| compound | symmetry | case | method | remark | result |
|---|---|---|---|---|---|
| Pt4CuAl3 | Fmmm, no. 69 | - | PBEsol | doubtful: it relaxed to a cell whose proportions differ from the given one's by over 8% | lowest zone-center optical phonon frequency (negative if imaginary) 66.28 cm-1 |
| Fe2PtPdNi2 | P4/mmm, no. 123 | (101) facet, 10.2 Å slab | HSE12s | doubtful: the run may have ended in a false, metastable or unconverged electronic or spin state | density of electronic states g(E) within roughly 0.2 eV on either side of the Fermi level 0.334 states/eV per atom; spin polarization near EF -20.72 %; maximum atom-resolved spin moment 3.517 μ_B |
| Ca3Ta3WN8 | R-3m, no. 166 | Cl_N (6-fold site), sublattice concentration 1/16 | PBEsol | doubtful: the average over energy may be far from the value at the Fermi level itself, and can even change the other way | density of electronic states g(E) within roughly 0.4 eV on either side of the Fermi level 0.390 states/eV per atom |
| breyite (CaSiO3) | P-1, no. 2 | - | LDA | - | computed largest gap near EF 4.817 eV; computed energy separation between the highest filled and lowest empty states 4.817 eV |